Calculated properties

CaPt2GaSn [P4/nmm] by HSE06 hybrid DFT -> calculated band gap 0.0 eV
monoclinic C$_2$H$_5$N$_3$O$_3$ [Cc], external pressure of 3 GPa by DFT-LDA -> calculated band gap 3.0 eV
Hf2Se5S [Pm] by GAM -> calculated band gap 0.4 eV
Tl4CdHgSi2Se8 [P-42m] by GW (G0W0@r2SCAN) -> calculated band gap 1.7 eV
orthorhombic MgCd$_3$ [Pmmn], same cell size and shape as MgAg$_3$ by LAK -> calculated band gap 0.0 eV; vs measured: unstrained MgCd3 (DO_19, P63/mmc): band gap = 0 eV (a metal, no gap)
nitronium nitrate (N$_2$O$_5$), external pressure of 1 GPa by GW (G0W0@HSE06) -> calculated band gap 6.1 eV
rhombohedral Y$_6$UO$_{12}$ [R$\bar{3}$] by HSE06 hybrid DFT -> calculated band gap 3.8 eV
cubic PbTe [Pm$\bar{3}$m], external pressure of 1.5 GPa by HSE06 hybrid DFT -> calculated band gap 0.0 eV; vs measured: PbTe (Fm-3m) at ambient pressure: band gap = 0.32 eV (298 K)
rhombohedral In$_3$GaAl$_3$P$_7$ [R3m], under biaxial strain of +1% in the (0001) plane by r2SCAN meta-GGA -> calculated band gap 1.4 eV
trigonal InAl$_2$B$_5$N$_8$ [P3m1] by r2SCAN+D3(BJ) -> calculated band gap 0.0 eV
Sr3Sb2O4Te2 [R-3m] by HISS+SOC -> calculated band gap 1.5 eV
orthorhombic SnGeSe$_2$ [Pmn2$_1$], uniaxially strained by +0.5% along [100] by GW (G0W0@PBEsol) -> calculated band gap 0.8 eV
orthorhombic SrH$_2$F$_4$ [Fddd] by DD-RSH-CAM -> calculated band gap 14.1 eV
trigonal BaSrIn$_4$O$_8$ [P$\bar{3}$1m] by HSE06 hybrid DFT -> calculated band gap 2.7 eV
hexagonal Hf$_3$Zr$_3$PdSb$_2$ [P$\bar{6}$2m], (0001) biaxial strain, ε$_∥$ = +4.5%, ε$_⊥$ = 0 by HSE06 hybrid DFT -> calculated band gap 0.0 eV
wurtzite ZnSe [P6$_3$mc], uniaxially strained by +3% along [11$\bar{2}$0] by DFT-LDA -> calculated band gap 0.9 eV; vs measured: unstrained ZnSe (wurtzite, P63mc): band gap = 2.8 eV
tetragonal CoPt$_{12}$Ni$_3$ [P4/mmm], same cell size and shape as CoPt$_{12}$Pd$_3$ by r2SCAN meta-GGA -> calculated band gap 0.0 eV
rhombohedral Zr$_6$Al$_2$BC [R$\bar{3}$m] by r2SCAN meta-GGA -> calculated band gap 0.0 eV
monoclinic Ag$_2$Li$_2$TiS$_4$ [Cm] by DFT (PBEsol) -> calculated band gap 1.6 eV
hexagonal VTe$_2$ [P6$_3$mc], under biaxial strain of +2.25% in the (0001) plane by HSE06 hybrid DFT -> calculated band gap 0.0 eV
monoclinic MnCo$_2$Pt$_8$ [C2/m], same cell size and shape as MnCo$_2$Ni$_8$ by DFT (PBEsol) -> calculated band gap 0.0 eV
Ba4Sn2Sb5 [P2/m] by DFT-LDA -> calculated band gap 0.0 eV
Sr6TeS4Se [C2/m] by HSE06 hybrid DFT -> calculated band gap 3.0 eV
W2Mo2Ni [P1] by MS-PBEl -> calculated band gap 0.0 eV
tetragonal Ta$_3$Al [P4/mmm] by HSE06 hybrid DFT -> calculated band gap 0.0 eV; vs measured: Ta3Al (phase not stated): band gap = 0 eV (metallic, no gap)
tetragonal RuRh$_2$In$_3$ [P4/mmm] by HLE17 -> calculated band gap 0.0 eV
tetragonal CdSn$_2$S$_3$ [I4/mmm], I4/mmm ordering by HSE06 hybrid DFT -> calculated band gap 0.0 eV
trigonal Pd$_2$BiTe$_3$ [P$\bar{3}$m1] by SG4 -> calculated band gap 0.0 eV
orthorhombic Ti$_2$RhNiAg$_2$Al$_2$ [Fmm2] by HSE06 hybrid DFT -> calculated band gap 0.0 eV
orthorhombic Lu$_2$Ir$_5$B$_4$ [Fmmm] by HSEsol+SOC -> calculated band gap 0.0 eV
In4Al2N3Sb3 [P3m1] by SCAN -> calculated band gap 0.0 eV
MgZnC2N4 [R-3m] by GW (G0W0@r2SCAN) -> calculated band gap 5.0 eV